Calculations on a Be dopant on a Zn site (Be_Zn) (site 1 of 2) in 4H-zinc(II) sulfide (1/16 substitution) with MACE-MPA-0 (machine-learned potential) yield a substitution energy of -0.26 eV.
Calculations on S substituting for Br (3-fold site) in NaIBr3 [P-1] (1 in 18) with GGA-PBEsol yield a total magnetization of the cell of 1 μB and a max. atomic spin moment ms of 0.390 μB.